DFT results

Al2O3 on As-terminated In0.5Ga0.5As(001), As atom (bonded to 1 Al at 2.42 Å, 1 As at 2.52 Å, 1 Ga at 2.64 Å and 1 In at 2.66 Å; 1.3 Å into the In0.5Ga0.5As from the interface) in a stack by r2SCAN ΔSCF on HSE06 geometries (remark: atoms' shifts narrowly missed their lab check; one small model of the interface; the alloy is an ordered stand-in) => core-level As 3d binding-energy shift (relative to the mean line inside the In0.5Ga0.5As) 0.07 eV